Relaxed structures from a DFT study of Al on Si's site next to interstitial H in ZrSiO4 (I41/amd)

They can include metastable forms, forms that only their symmetry keeps from distorting, and reference structures, such as a clean host or a free molecule. Many lattices were held, and may come from another functional. Learned potentials proposed many of the starting structures, and made any amorphous part.

A supercell with the defect (1 Al, 1 H, 64 O, 15 Si and 16 Zr atoms), relaxed in r2SCAN:
97
Lattice="6.6228 6.6228 5.988 -6.6228 -6.6228 5.988 6.6228 -6.6228 -5.988" pbc="T T T"
O 6.647 -6.181 -4.805
Si 6.62 -4.962 -3.742
O 5.406 -4.972 -2.671
O 7.842 -4.947 -2.669
Zr 3.307 -4.958 -2.268
O 3.308 -9.497 -1.822
O 3.302 -7.042 -1.818
O 3.324 -2.864 -1.839
O 10.24 -2.93 -1.797
O 6.625 -2.879 -1.167
Si 3.311 -8.271 -0.765
Si 3.306 -1.654 -0.753
Zr 6.618 -4.959 -0.742
Al 9.921 -1.541 -0.702
O 2.086 -4.92 -0.352
O 4.531 -4.94 -0.351
O 2.092 -8.274 0.313
O 4.536 -8.27 0.303
O 2.073 -1.685 0.301
O 4.519 -1.653 0.323
O 8.651 -1.671 0.423
O 11.194 -1.582 0.445
Si 3.31 -4.935 0.708
Zr 0.002 -8.289 0.756
Zr 6.635 -1.655 0.779
Zr -0.037 -1.648 0.787
O -0.012 -10.371 1.174
O 0.028 -6.196 1.184
O 6.637 -6.184 1.17
O -0.012 -3.758 1.158
O 6.609 -3.754 1.176
O 6.605 0.443 1.175
O 3.304 -6.173 1.739
O 3.314 -3.744 1.806
O 3.288 0.428 1.808
O 9.91 0.456 1.834
Zr 3.325 -8.224 2.191
Si -0.002 -4.966 2.244
Si 6.624 -4.969 2.247
Zr 3.305 -1.68 2.224
Zr 9.928 -1.653 2.244
Si 6.606 1.658 2.246
O -1.194 -8.267 2.669
O 1.256 -8.346 2.697
O -1.214 -1.658 2.726
O 1.227 -1.664 2.678
O 5.385 -1.654 2.685
O 7.828 -1.658 2.717
O -1.22 -4.972 3.318
O 5.403 -4.976 3.313
O 7.841 -4.962 3.32
O 1.216 -4.945 3.31
O 5.38 1.639 3.313
O 7.82 1.666 3.323
Zr -3.313 -4.962 3.741
Zr 3.307 -4.987 3.71
Zr 3.283 1.545 3.72
Si 0.018 -8.284 3.752
Si 0.019 -1.658 3.764
Si 6.6 -1.661 3.761
O 3.274 -7.026 4.015
O -3.31 -7.053 4.166
O 3.315 -2.895 4.17
O 3.303 -0.471 4.167
H 4.594 3.602 4.281
O 0.019 -7.057 4.81
O 0.023 -2.875 4.836
O 6.597 -2.879 4.832
O 0.036 -0.431 4.826
O 6.602 -0.44 4.832
O 6.478 3.745 4.775
Zr -0.001 -4.973 5.241
Zr 6.618 -4.971 5.241
Si 3.316 -1.69 5.246
Zr 6.626 1.636 5.242
O 2.105 1.677 5.644
O -4.535 -4.955 5.663
O -2.097 -4.96 5.669
O 2.087 -4.982 5.66
O 4.526 -5 5.662
O 4.535 1.61 5.662
O 2.101 -1.666 6.319
O 4.536 -1.66 6.315
Si -3.32 -4.952 6.737
Si 3.305 -4.967 6.73
Zr 0.014 -1.656 6.733
Si 3.315 1.653 6.733
O -0.011 -3.742 7.171
O -3.321 -3.747 7.823
O 3.316 -3.74 7.795
O 3.297 0.432 7.803
O 3.326 2.865 7.809
Zr 3.326 -1.65 8.238
O -1.206 -1.618 8.634
O 1.232 -1.664 8.668
Si 0.006 -1.631 9.723
O 0.014 -0.432 10.806

A supercell with the defect (1 Al, 1 H, 64 O, 15 Si and 16 Zr atoms), relaxed in HSE06:
97
Lattice="6.6228 6.6228 5.988 -6.6228 -6.6228 5.988 6.6228 -6.6228 -5.988" pbc="T T T"
O 6.643 -6.179 -4.81
Si 6.62 -4.964 -3.742
O 5.409 -4.969 -2.667
O 7.839 -4.954 -2.665
Zr 3.305 -4.955 -2.271
O 3.308 -9.493 -1.825
O 3.305 -7.045 -1.824
O 3.321 -2.86 -1.844
O 10.237 -2.929 -1.802
O 6.633 -2.876 -1.163
Si 3.311 -8.269 -0.765
Si 3.307 -1.652 -0.752
Zr 6.617 -4.957 -0.741
Al 9.923 -1.537 -0.7
O 2.088 -4.923 -0.358
O 4.527 -4.937 -0.357
O 2.095 -8.27 0.316
O 4.532 -8.268 0.308
O 2.078 -1.682 0.307
O 4.517 -1.655 0.328
O 8.656 -1.663 0.433
O 11.193 -1.585 0.454
Si 3.309 -4.934 0.706
Zr 0.001 -8.291 0.757
Zr -0.037 -1.65 0.79
Zr 6.641 -1.655 0.783
O -0.009 -10.375 1.17
O 0.023 -6.194 1.179
O 6.634 -6.182 1.166
O -0.009 -3.763 1.155
O 6.612 -3.757 1.172
O 6.604 0.446 1.172
O 3.306 -6.168 1.741
O 3.312 -3.747 1.808
O 3.29 0.431 1.812
O 9.912 0.462 1.838
Zr 3.322 -8.221 2.186
Si -0.002 -4.967 2.244
Si 6.625 -4.97 2.247
Zr 3.306 -1.683 2.222
Zr 9.929 -1.651 2.245
Si 6.605 1.658 2.246
O -1.192 -8.27 2.666
O 1.252 -8.34 2.69
O -1.208 -1.66 2.723
O 1.225 -1.662 2.674
O 5.388 -1.657 2.681
O 7.824 -1.658 2.716
O -1.217 -4.971 3.323
O 5.407 -4.974 3.316
O 7.838 -4.964 3.325
O 1.213 -4.949 3.314
O 5.382 1.64 3.317
O 7.816 1.665 3.327
Zr -3.313 -4.96 3.741
Zr 3.307 -4.989 3.707
Zr 3.282 1.542 3.718
Si 0.019 -8.283 3.752
Si 0.021 -1.658 3.765
Si 6.599 -1.662 3.762
O 3.277 -7.027 4.008
O -3.308 -7.055 4.163
O 3.314 -2.893 4.165
O 3.306 -0.475 4.162
H 4.587 3.603 4.273
O 0.02 -7.06 4.815
O 0.026 -2.872 4.841
O 6.598 -2.877 4.838
O 0.035 -0.435 4.832
O 6.599 -0.444 4.837
O 6.482 3.747 4.779
Zr -0.001 -4.974 5.241
Zr 6.617 -4.973 5.242
Si 3.317 -1.691 5.245
Zr 6.624 1.633 5.243
O 2.108 1.673 5.64
O -4.533 -4.957 5.658
O -2.1 -4.959 5.664
O 2.09 -4.983 5.656
O 4.523 -4.998 5.657
O 4.531 1.613 5.658
O 2.106 -1.664 6.323
O 4.533 -1.662 6.32
Si -3.32 -4.953 6.736
Si 3.305 -4.964 6.729
Zr 0.016 -1.656 6.733
Si 3.315 1.654 6.733
O -0.01 -3.745 7.166
O -3.324 -3.751 7.826
O 3.314 -3.74 7.799
O 3.3 0.436 7.808
O 3.323 2.863 7.814
Zr 3.326 -1.647 8.239
O -1.204 -1.623 8.63
O 1.228 -1.66 8.663
Si 0.005 -1.632 9.722
O 0.01 -0.436 10.809

A supercell with the defect (1 Al, 1 H, 64 O, 15 Si and 16 Zr atoms), relaxed in PBEsol:
97
Lattice="6.6228 6.6228 5.988 -6.6228 -6.6228 5.988 6.6228 -6.6228 -5.988" pbc="T T T"
O 6.648 -6.183 -4.816
Si 6.621 -4.961 -3.741
O 5.403 -4.973 -2.66
O 7.845 -4.943 -2.657
Zr 3.307 -4.958 -2.268
O 3.326 -2.868 -1.851
O 3.307 -9.5 -1.832
O 3.3 -7.039 -1.829
O 10.27 -2.931 -1.805
O 6.622 -2.881 -1.156
Si 3.31 -8.271 -0.764
Si 3.303 -1.655 -0.753
Zr 6.618 -4.958 -0.742
Al 9.92 -1.544 -0.704
O 2.082 -4.915 -0.364
O 4.533 -4.941 -0.363
O 2.09 -8.275 0.325
O 4.54 -8.27 0.312
O 2.065 -1.691 0.309
O 4.518 -1.653 0.335
O 8.648 -1.677 0.432
O 11.192 -1.576 0.458
Si 3.309 -4.934 0.708
Zr 0.004 -8.288 0.757
Zr 6.633 -1.655 0.778
Zr -0.041 -1.646 0.789
O -0.014 -3.754 1.144
O -0.012 -10.368 1.162
O 0.028 -6.198 1.172
O 6.641 -6.186 1.157
O 6.607 -3.751 1.165
O 6.608 0.44 1.162
O 3.303 -6.175 1.749
O 3.314 -3.742 1.819
O 3.285 0.425 1.819
O 9.905 0.453 1.846
Zr 3.329 -8.227 2.193
Si -0.003 -4.964 2.243
Si 6.624 -4.969 2.247
Zr 3.304 -1.678 2.226
Zr 9.925 -1.653 2.245
Si 6.607 1.657 2.244
O -1.197 -8.265 2.657
O 1.26 -8.349 2.686
O -1.218 -1.658 2.717
O 1.227 -1.663 2.665
O 5.381 -1.654 2.673
O 7.829 -1.658 2.706
O -1.223 -4.971 3.329
O 5.401 -4.979 3.324
O 7.843 -4.962 3.332
O 1.217 -4.943 3.321
O 5.378 1.63 3.323
O 7.822 1.669 3.334
Zr -3.313 -4.962 3.742
Zr 3.306 -4.988 3.709
Zr 3.287 1.553 3.723
Si 0.019 -8.283 3.751
Si 0.019 -1.658 3.764
Si 6.599 -1.662 3.76
O 3.268 -7.027 4.004
O -3.311 -7.051 4.155
O 3.314 -2.897 4.158
O 3.303 -0.468 4.155
H 4.643 3.602 4.301
O 0.018 -7.054 4.821
O 0.024 -2.878 4.847
O 6.597 -2.882 4.843
O 0.038 -0.428 4.837
O 6.603 -0.439 4.844
O 6.44 3.74 4.776
Zr -0.002 -4.972 5.24
Zr 6.617 -4.971 5.241
Si 3.317 -1.689 5.246
Zr 6.624 1.633 5.241
O 2.084 -4.982 5.647
O 4.528 -5.004 5.649
O 2.103 1.682 5.633
O -4.538 -4.955 5.651
O -2.094 -4.96 5.658
O 4.538 1.604 5.652
O 2.1 -1.665 6.332
O 4.54 -1.658 6.326
Si -3.32 -4.952 6.737
Si 3.305 -4.968 6.729
Zr 0.015 -1.655 6.732
Si 3.315 1.653 6.734
O -0.013 -3.739 7.159
O -3.321 -3.745 7.836
O 3.318 -3.738 7.805
O 3.295 0.43 7.816
O 3.328 2.868 7.821
Zr 3.327 -1.651 8.238
O -1.206 -1.604 8.616
O 1.235 -1.669 8.66
Si 0.003 -1.628 9.72
O 0.017 -0.432 10.82

A supercell with the defect (1 Al, 1 H, 64 O, 15 Si and 16 Zr atoms), relaxed in RPBE:
97
Lattice="6.6228 6.6228 5.988 -6.6228 -6.6228 5.988 6.6228 -6.6228 -5.988" pbc="T T T"
O 6.656 -6.189 -4.806
Si 6.62 -4.963 -3.741
O 5.398 -4.98 -2.67
O 7.847 -4.935 -2.666
Zr 3.306 -4.956 -2.27
O 3.31 -9.502 -1.824
O 3.297 -7.033 -1.819
O 3.332 -2.869 -1.843
O 10.259 -2.936 -1.79
O 6.615 -2.885 -1.163
Si 3.312 -8.27 -0.765
Si 3.304 -1.653 -0.753
Zr 6.617 -4.957 -0.741
Al 9.917 -1.539 -0.703
O 2.078 -4.908 -0.356
O 4.537 -4.943 -0.354
O 2.087 -8.279 0.315
O 4.545 -8.267 0.303
O 2.063 -1.695 0.299
O 4.523 -1.647 0.326
O 8.643 -1.685 0.42
O 11.196 -1.565 0.446
Si 3.308 -4.933 0.707
Zr 0.005 -8.291 0.757
Zr 6.633 -1.655 0.78
Zr -0.04 -1.65 0.787
O -0.02 -10.366 1.171
O 0.037 -6.205 1.184
O 6.645 -6.19 1.166
O -0.02 -3.753 1.153
O 6.602 -3.747 1.176
O 6.61 0.436 1.171
O 3.297 -6.179 1.737
O 3.32 -3.738 1.81
O 3.279 0.422 1.809
O 9.898 0.449 1.837
Zr 3.326 -8.226 2.191
Si -0.003 -4.966 2.243
Si 6.624 -4.97 2.247
Zr 3.304 -1.679 2.224
Zr 9.926 -1.652 2.244
Si 6.605 1.657 2.245
O 1.265 -8.362 2.698
O -1.199 -8.261 2.666
O -1.223 -1.656 2.726
O 1.232 -1.67 2.673
O 7.834 -1.661 2.715
O 5.377 -1.649 2.683
O -1.227 -4.977 3.32
O 5.397 -4.984 3.315
O 7.847 -4.958 3.323
O 1.222 -4.936 3.311
O 5.373 1.625 3.314
O 7.826 1.672 3.325
Zr -3.314 -4.96 3.742
Zr 3.306 -4.988 3.708
Zr 3.282 1.549 3.722
Si 0.02 -8.285 3.752
Si 0.019 -1.658 3.763
Si 6.6 -1.663 3.76
O 3.262 -7.022 4.011
O -3.312 -7.045 4.166
O 3.32 -2.902 4.169
O 3.296 -0.465 4.164
H 4.621 3.605 4.3
O 0.026 -7.05 4.811
O 0.023 -2.882 4.838
O 6.593 -2.888 4.833
O 0.044 -0.423 4.826
O 6.609 -0.436 4.835
O 6.456 3.737 4.772
Zr -0.002 -4.973 5.24
Zr 6.617 -4.973 5.242
Si 3.318 -1.69 5.246
Zr 6.625 1.631 5.241
O 2.099 1.69 5.642
O -2.09 -4.96 5.668
O 2.08 -4.98 5.656
O 4.532 -5.012 5.659
O -4.542 -4.948 5.661
O 4.542 1.593 5.663
O 2.098 -1.668 6.323
O 4.545 -1.652 6.317
Si -3.32 -4.95 6.738
Si 3.304 -4.968 6.728
Zr 0.017 -1.655 6.733
Si 3.315 1.654 6.734
O -0.016 -3.734 7.17
O -3.318 -3.74 7.829
O 3.322 -3.733 7.794
O 3.288 0.427 7.807
O 3.335 2.874 7.81
Zr 3.329 -1.648 8.239
O -1.21 -1.602 8.627
O 1.241 -1.673 8.669
Si 0.006 -1.631 9.721
O 0.021 -0.428 10.81
